r²SCAN+rVV10 predicts that CHF3 on dehydrated amorphous SiO2 with strained, exposed Si and 1.4 free OH/nm² (molecular adsorption, coverage 0.69 nm⁻²) (remark: one small patch, and a learned potential made the glass; the surface is metastable, as it has a lower form) has a shortest hydrogen bond (O-H···F, from the surface's H to the acceptor) of 2.01 Å, a largest change in C-F bond length on adsorption of 0.017 Å and a largest change in C-H bond length on adsorption of -0.001 Å. r²SCAN+rVV10 predicts that trifluoroacetylacetone (enol) adsorbed on Si(100)-(2×1), with one OH and one H on each dimer, and every OH on the same side of the row (molecular adsorption, coverage 0.85 nm⁻²) (remark: at best metastable, as a reacted form is lower in r2SCAN+rVV10) has a shortest hydrogen bond (O-H···O, from the surface's H to the acceptor) of 1.82 Å.